Task: estimate the transition-state theory on optB88-vdW//r2SCAN+rVV10 result for the reaction Hf(NMe2)4 → C8H23HfN4* + H* (by C-H scission; Hf(NMe2)4 = tetrakis(dimethylamido)hafnium) at a full inhibitor layer of butylsilane (bound by SiH3(nBu) → SiC4H10* + H2; 6.3 per nm²), less one molecule per cell, on clean Ru(0001) surface (1.57 nm² cell, gas at 10 Pa) (remark: not checked against measurements; a surface atom is drawn up, over an unknown barrier; from a constrained structure, not a true saddle; the final products' energy is unknown; the reference layer relaxed to a lower form; with estimated vibrations).
Answer: log10 of the net rate per site in s⁻¹ at 150 °C, ignoring competing reactions -64.0, log10 of the net rate per site in s⁻¹ at 250 °C, ignoring competing reactions -53.0 and log10 of the net rate per site in s⁻¹ at 350 °C, ignoring competing reactions -45.6

Task: estimate the r2SCAN+rVV10 result for the reaction Ru(tmm)(CO)3 → Ru(tmm)(CO)2* + CO* (Ru(tmm)(CO)3 = tricarbonyl(trimethylenemethane)ruthenium) at a full inhibitor layer of acetic acid (bound by AcOH → C2H3O2* + ½ H2; 7.2 per nm²), less one molecule per cell, on clean Pt(111) surface (1.67 nm² cell) (remark: not checked against measurements; a spectator ligand has slipped on or left its metal; a surface atom is drawn up, over an unknown barrier; includes a rearrangement of the surface; the inhibitors move aside, over an unknown barrier).
Answer: reaction energy with the products still adsorbed, referenced to the separated reactants 1.56 eV

Q: What does r2SCAN+rVV10 give for the reaction Hf(MeCp)2Me2 → C14H19Hf* + H* (by C-H scission; Hf(MeCp)2Me2 = dimethylbis(methylcyclopentadienyl)hafnium) at a full inhibitor layer of bis(dimethylamino)dimethylsilane (bound by SiMe2(NMe2)2 → SiC4H12N* + C2H6N*; 1.3 per nm²), less one molecule per cell, on clean W(110) surface (1.48 nm² cell)?
A: The C–H distance between the reacting atoms in the transition state is 1.52 Å, the H–W distance between the reacting atoms in the transition state is 3.12 Å and the C–W distance between the reacting atoms in the transition state is 2.43 Å.

Q: What does HSE06-D3(BJ)//r2SCAN+rVV10 give for the reaction O-H* + TiI4 → O-TiI3* + HI at a full inhibitor layer of (dimethylamino)trimethylsilane (bound by SiMe3(NMe2) + H* → SiC3H9* + C2H7N; 0.7 per nm²) on methylated a-SiO2 (SiOCH model) with 2.8 Si-CH3 and 1.4 OH per nm² (1.45 nm² cell) (remark: not checked against measurements; one patch of a glass that a learned potential made; the slab may have a lower form)?
A: The transition-state level, with the zero of energy at the separated reactants is 0.20 eV, the transition-state energy relative to the adsorbed state is 1.15 eV, the change in transition-state energy on inhibition, inhibited minus uninhibited, most favourable site on each surface is 0.58 eV, the reaction energy with the products still adsorbed, referenced to the separated reactants is -0.39 eV and the reaction energy from the separated reactants to the separated products is 0.15 eV.

Task: estimate the r2SCAN+rVV10 result for bis(ethylcyclopentadienyl)ruthenium adsorbed on a full inhibitor layer of (dimethylamino)trimethylsilane (bound by SiMe3(NMe2) → SiC4H12N* + CH3*; 1.1 per nm²) on bare WC(0001), W termination (0.88 nm² cell) (remark: not checked against measurements; crowded by its periodic images).
Answer: adsorption energy of the intact molecule, negative when bound -0.97 eV

Q: What does r2SCAN+rVV10 give for tetrakis(dimethylamido)hafnium adsorbed on a full inhibitor layer of p-toluidine (bound by toluidine + OH* → C7H8N* + H2O; 4.2 per nm²) on amorphous HfO2 with 6.7×10¹⁴ OH/cm² (1.19 nm² cell) (remark: not checked against measurements; one patch of a glass that a learned potential made)?
A: The adsorption energy of the intact molecule, negative when bound is -0.67 eV.

Q: What does transition-state theory on r2SCAN+rVV10 give for H2 adsorbed on Cu2O(100) with 5.6 bridging OH per nm² (a model of copper's native oxide), carrying the product of O-H* + Mo(MeCp)(CO)2(NO) → O-Mo(CO)2(NO)* + MeCpH (1.43 nm² cell, gas at 10 Pa) (remark: not checked against measurements)?
A: The base-10 logarithm of the equilibrium fractional coverage of the intact adsorbate at 250 °C, without reactions is -10.1.

Q: What does r2SCAN+rVV10 give for the reaction [C6H6N]* + MoO2Cl2 → Cl* + [C6H6N]MoO2Cl at a full inhibitor layer of aniline (bound by aniline + OH* → C6H6N* + H2O; 3.6 per nm²), less one molecule per cell, on native oxide of Co metal (wurtzite CoO(0001) model, 5.7 bridging OH groups per nm²) (1.40 nm² cell) (remark: not checked against measurements; an unconfirmed saddle)?
A: The transition-state level, with the zero of energy at the separated reactants is -1.77 eV and the transition-state energy relative to the adsorbed state is 0.47 eV.

Task: estimate the rev-vdW-DF2//r2SCAN+rVV10 result for Mo(CO)6 adsorbed on clean TiN(100) surface (1.16 nm² cell) (remark: not checked against measurements).
Answer: adsorption energy of the intact molecule, negative when bound -1.10 eV

Q: What does transition-state theory on rev-vdW-DF2//r2SCAN+rVV10 (no better than guessing on published processes) give for the initial uptake of Mo(CO)6 with no inhibitor on Si0.5Ge0.5(100), with OH on each dimer's Si and H on its Ge, on alternate sides of the row versus amorphous SiO2 with 4.1 OH per nm² (precursor at 10 Pa) (remark: this method missed its lab check on sticking probabilities; first steps on ideal surfaces, not a film's selectivity; one patch of a glass that a learned potential made; the slab has a lower form; this approach missed its lab check on selectivity)?
A: The log10 of the uptake rate on hydroxylated SiGe over that on SiO2 at 150 °C is -2.6, the log10 of the uptake rate on hydroxylated SiGe over that on SiO2 at 250 °C is -2.1 and the log10 of the uptake rate on hydroxylated SiGe over that on SiO2 at 350 °C is -1.8.

Task: estimate the transition-state theory on optB88-vdW//r2SCAN+rVV10 result for the reaction Hf(NEtMe)4 → C12H31HfN4* + H* (by C-H scission; Hf(NEtMe)4 = tetrakis(ethylmethylamido)hafnium) on bare NiSi(010), in the setting Pnma, whose b is the shortest axis (2.26 nm² cell, gas at 10 Pa) (remark: r2SCAN+rVV10 missed its lab check on sticking probabilities; the slab has a lower form; with estimated vibrations).
Answer: Arrhenius activation energy of the surface reaction starting from the adsorbed state at 250 °C 1.06 eV, log10[k(250 °C)/s⁻¹] for the adsorbed precursor state reacting 3.0, log10(k_rev/s⁻¹) at 250 °C 9.0 and log10 of the reaction probability per surface collision at 250 °C -0.1

Task: estimate the transition-state theory on r2SCAN+rVV10 result for the reaction hexyne → C6H9* + H* (by C-H scission, on the surface's metal atoms; hexyne = 3-hexyne) on clean c-TaN(100), distorted (1.54 nm² cell, gas at 10 Pa) (remark: this method missed its lab check on sticking probabilities; a structure isn't fully relaxed; the ideal slab's distortion is peculiar to this cell).
Answer: Arrhenius activation energy of the surface reaction starting from the adsorbed state at 250 °C 0.97 eV, log10 of the frequency factor for reaction of the adsorbed molecule in s⁻¹ at 250 °C 11.9, log10[k(250 °C)/s⁻¹] for the adsorbed precursor state reacting 2.5, log10(k_rev/s⁻¹) at 250 °C -2.5 and log10 of the reaction probability per surface collision at 250 °C 0.0

Task: estimate the transition-state theory on r2SCAN+rVV10 result for tricarbonyl(cycloheptatriene)molybdenum adsorbed on native oxide of tungsten, modeled as amorphous WO3 with 4.1 OH per nm² (1.46 nm² cell, gas at 10 Pa) (remark: not checked against measurements; one patch of a glass that a learned potential made).
Answer: base-10 logarithm of the equilibrium fractional coverage of the intact adsorbate at 250 °C, without reactions -6.0

Task: estimate the r2SCAN+rVV10 result for H2 adsorbed on Si(100)-(2×1), with one H on each dimer atom, carrying the product of Mo(C6H6)2 → Mo(C6H6)* + C6H6 (1.18 nm² cell) (remark: not checked against measurements; a bond of the adsorbed molecule is much longer than in the gas; the precursor's own reaction is doubtful).
Answer: adsorption energy of the intact molecule, negative when bound -0.78 eV

Task: estimate the transition-state theory on r2SCAN+rVV10 result for the reaction Hf(NMe2)4 → C8H23HfN4* + H* (by C-H scission; Hf(NMe2)4 = tetrakis(dimethylamido)hafnium) on clean Ta(110) surface (1.23 nm² cell, gas at 10 Pa) (remark: this method missed its lab check on sticking probabilities).
Answer: Arrhenius activation energy of the surface reaction starting from the adsorbed state at 250 °C 0.26 eV, log10 of the frequency factor for reaction of the adsorbed molecule in s⁻¹ at 250 °C 12.6, log10[k(250 °C)/s⁻¹] for the adsorbed precursor state reacting 10.1, log10(k_rev/s⁻¹) at 250 °C -5.4 and log10 of the reaction probability per surface collision at 250 °C 0.0

Task: estimate the ωB97M-V//r2SCAN+rVV10 result for the reaction Ru(tmm)(CO)3 → RuC7H6O3* (in which the surface's O-H bond parts; Ru(tmm)(CO)3 = tricarbonyl(trimethylenemethane)ruthenium) at a full inhibitor layer of butanethiol (bound by BuSH + OH* → C4H9S* + H2O; 5.8 per nm²), less one molecule per cell, on hydroxylated hexagonal La2O3(0001), with 10.0 OH per nm² (1.20 nm² cell) (remark: not checked against measurements; a higher saddle may lie on the way; an unconfirmed saddle; the slab has a lower form; the surface has many forms, and lower ones may exist).
Answer: transition-state level, with the zero of energy at the separated reactants 1.71 eV, transition-state energy relative to the adsorbed state 2.39 eV and change in transition-state energy on inhibition, inhibited minus uninhibited, most favourable site on each surface 1.71 eV

Task: estimate the transition-state theory on optB88-vdW//r2SCAN+rVV10 result for the reaction Ru(chd)(CO)3 → Ru(CO)3* + chd* (Ru(chd)(CO)3 = tricarbonyl(1,3-cyclohexadiene)ruthenium) at a full inhibitor layer of acetylacetone (enol) (bound by Hacac → C5H7O2* + ½ H2; 2.7 per nm²) on bare Cu(111) (1.48 nm² cell, gas at 10 Pa) (remark: not checked against measurements; from a constrained structure, not a true saddle; the inhibitors move aside, over an unknown barrier; with estimated vibrations).
Answer: Arrhenius activation energy of the surface reaction starting from the adsorbed state at 250 °C 0.80 eV, log10[k(250 °C)/s⁻¹] for the adsorbed precursor state reacting 6.3, log10(k_rev/s⁻¹) at 250 °C 2.3 and log10 of the site-normalised forward rate (s⁻¹) at 250 °C, reverse step neglected -3.9

Task: estimate the transition-state theory on optB88-vdW//r2SCAN+rVV10 (no better than guessing on published processes) result for the initial uptake of MoO2Cl2 with no inhibitor on bare β-Mo2N(001) versus amorphous HfO2 with 6.7 OH per nm² (precursor at 10 Pa) (remark: r2SCAN+rVV10 missed its lab check on sticking probabilities; first steps on ideal surfaces, not a film's selectivity; one patch of a glass that a learned potential made; the slab has a lower form; this approach missed its lab check on selectivity; uptake on Mo2N(001) may be too high).
Answer: lg of the uptake rate on Mo2N(001) relative to that on HfO2, at 250 °C 0.0, lg of the uptake rate on Mo2N(001) relative to that on HfO2, at 400 °C 0.0 and lg of the uptake rate on Mo2N(001) relative to that on HfO2, at 550 °C 0.1

Task: estimate the transition-state theory on HSE06-D3(BJ)//r2SCAN+rVV10 result for MoF6 adsorbed on Si-H/NH-terminated β-Si3N4(0001) (6.0 and 6.0 nm⁻², respectively) (1.50 nm² cell, gas at 10 Pa) (remark: not checked against measurements; includes a rearrangement of the surface; the adsorbed molecule has a nearly broken bond).
Answer: base-10 logarithm of the equilibrium fractional coverage of the intact adsorbate at 250 °C, without reactions 0.0

Task: estimate the rev-vdW-DF2//r2SCAN+rVV10 result for the reaction Hf(NMe2)4 → C8H23HfN4* + H* (by C-H scission, on the surface's metal atoms; Hf(NMe2)4 = tetrakis(dimethylamido)hafnium) at a full inhibitor layer of butanethiol (bound by BuSH → C4H9S* + ½ H2; 5.0 per nm²), less one molecule per cell, on O-precovered Mo(110) (θ = 0.5 ML, threefold hollows, 2×1 structure) (1.82 nm² cell) (remark: not checked against measurements; a product has no bond to the surface, and might desorb; the inhibitors move aside, over an unknown barrier; the reference layer relaxed to a lower form).
Answer: reaction energy with the products still adsorbed, referenced to the separated reactants 0.62 eV

Task: estimate the transition-state theory on optB88-vdW//r2SCAN+rVV10 result for the reaction GeCl4 → GeCl3* + Cl* on 2×1 reconstruction of the Si0.5Ge0.5 (100) surface terminated with one hydrogen per dimerized atom (1.22 nm² cell, gas at 10 Pa) (remark: r2SCAN+rVV10 missed its lab check on sticking probabilities; one random arrangement of the alloy; other bonds change too; with estimated vibrations).
Answer: log10 of the net rate per site in s⁻¹ at 150 °C, ignoring competing reactions -11.4, log10 of the net rate per site in s⁻¹ at 250 °C, ignoring competing reactions -9.1, log10 of the net rate per site in s⁻¹ at 350 °C, ignoring competing reactions -7.5 and log10 of the net rate per site in s⁻¹ at 450 °C, ignoring competing reactions -6.7

Q: What does transition-state theory on HSE06-D3(BJ)//r2SCAN+rVV10 give for the reaction Ru(EtCp)2 → Ru(EtCp)* + EtCp* (Ru(EtCp)2 = bis(ethylcyclopentadienyl)ruthenium) at a full inhibitor layer of aniline (bound by aniline → C6H6N* + H*; 2.7 per nm²), less one molecule per cell, on bare amorphous Al2O3 (1.11 nm² cell, gas at 10 Pa) (remark: not checked against measurements; an unconfirmed saddle; crowded by its periodic images; one patch of a glass that a learned potential made; with estimated vibrations)?
A: The log10[k(250 °C)/s⁻¹] for the adsorbed precursor state reacting is -27.0.

Task: estimate the r2SCAN+rVV10 result for the reaction [C4H9O3P]H* + MoO2Cl2 → [C4H9O3P]MoOCl2(OH)* at a full inhibitor layer of butylphosphonic acid (bound by BuPO3H2 → PC4H10O3* + ½ H2; 5.4 per nm²), less one molecule per cell, on bare Co(0001) (1.47 nm² cell) (remark: not checked against measurements).
Answer: reaction energy with the products still adsorbed, referenced to the separated reactants -1.51 eV

Task: estimate the transition-state theory on rev-vdW-DF2//r2SCAN+rVV10 result for the reaction O-H* + MoCl5 → O-MoCl4* + HCl at a full inhibitor layer of bis(dimethylamino)dimethylsilane (bound by SiMe2(NMe2)2 + H* → SiC4H12N* + C2H7N; 2.0 per nm²) on amorphous MoO3 with 4.1 OH/nm² (model of the native oxide on Mo) (1.46 nm² cell, gas at 10 Pa) (remark: not checked against measurements; from a constrained structure, not a true saddle; its electronic state is in doubt; one patch of a glass that a learned potential made; with estimated vibrations).
Answer: log10(k_rev/s⁻¹) at 400 °C 9.4 and log10 of the reaction probability per surface collision at 400 °C -4.6